interstitial diffusion of N along the (101) twin boundary of the C54 phase of TiSi₂, with a the shortest axis and c the longest / RPBE (remark: not checked against measurements) / E_seg relative to the same defect in bulk TiSi₂ (negative = bound) -0.39 eV